First-principles data

rhombohedral Hf2Be17 (R-3m, #166) by r2SCAN meta-GGA → magnetization M 0.00 μB/atom
orthorhombic KY2AgTe4 (Cmcm, #63) by r2SCAN+rVV10 → magnetization M 0.00 μB/atom